Computed values

* SrMgAl4 (P6/mmm): DFT-PBEsol mean density of states in a window of roughly ±0.2 eV centred on EF 0.515 states/eV per atom, polarization-averaged intraband plasma energy 6.385 eV, ωp (basal plane) 7.088 eV, ħω_p,c 4.673 eV, orientationally averaged ρλ figure of merit 10.54 10⁻¹⁶ Ω m², product of resistivity and electron mean free path in the ab plane 8.883 10⁻¹⁶ Ω m²
* BiSb3S4Te2 (No. 6): HSE06+D3(BJ) atomic volume 26.1 Å³ per atom
* Mg5CdZn4Sn2 (No. 139), (001) in-plane biaxial strain of +0.8%: r²SCAN+D3(BJ) calculated bandgap energy 0.00 eV
* SnGeHfO6 (No. 149): SOGGA11 calculated bandgap energy 2.29 eV
* Rb2PoBr6 (I4/m): DFT-HSE06 (remark: without LO-TO splitting) highest optical phonon frequency at Γ 175 1/cm
* AgCuTl2S4 (No. 121), (001) in-plane biaxial strain of +3.6%: SG4 ΔE vs. the undeformed cell 7.870 meV atom⁻¹, average in-plane stress (σxx + σyy)/2 (tensile > 0) 1.504 GPa
* WTa2Pt (No. 123): EAM (force field) (remark: doubtful: it relaxed to a cell whose proportions differ from the given one's by over 8%) bulk modulus B0 207 GPa
* Bi2Br4ICl (No. 8): rVV10 atomic volume 36.4 Å³ per atom
* K5H3F2 (C2/m): PET-MAD-S 1.6 (machine-learned potential) bulk modulus B0 20 GPa
* Sn2SeTe (No. 59): SevenNet-l3i5 (machine-learned potential) E_form -0.32 eV per atom
* Be2Mg2SeTe3 (No. 115): vdW-DF3-opt1 atomic volume 25.6 Å³ per atom
* Ca8AgPd3 (No. 89): DFT-PBEsol lowest zone-center optical phonon frequency (negative if imaginary) 14.84 1/cm
* In2Ge2Ga2Te3Se3 (No. 38): DFT-r2SCAN E_form -0.25 eV per atom
* MgLaCoAl2 (No. 123): DFT-HSE06 mean density of states in a window of roughly ±0.2 eV centred on EF 0.237 states/eV per atom
* CsAuZnTe2 (No. 67): DFT-HSE06 (remark: without LO-TO splitting) highest optical phonon frequency at Γ 191 1/cm
* RhPt2Cd (No. 12): HSEsol calculated bandgap energy 0.00 eV
* TiWS2Te2 (P-6m2), -1% uniaxial strain along [11-20]: r²SCAN+rVV10 calculated bandgap energy 0.00 eV
* YZrP (No. 69): DFT-PBEsol mean density of states in a window of roughly ±0.4 eV centred on EF 0.771 states/eV per atom, frequency of the highest optical mode at Γ in the computed cell 291.0 1/cm
* BiSb3S6 (No. 6): rVV10 atomic volume 26.0 Å³ per atom
* CaPdCuGe2 (No. 119): DFT (LDA) atomic volume 17.3 Å³ per atom
* Hf2WN3 (No. 71): rev-vdW-DF2 calculated bandgap energy 0.00 eV
* LuScSe2BrCl (No. 25): rVV10 isotropic shear modulus μ (Hill approximation) 16.78 GPa, Young's modulus (Voigt–Reuss–Hill average) 42.47 GPa, Poisson's ratio (Voigt–Reuss–Hill average) 0.265
* In2Ga3P3Se3 (No. 25): AM05 (remark: doubtful: it includes the strain energy of another functional's geometry) E_form -0.43 eV per atom
* MgPt4ZnSb (No. 123): DFT-PBEsol intrinsic resistivity at 300 K 5.9 μΩ cm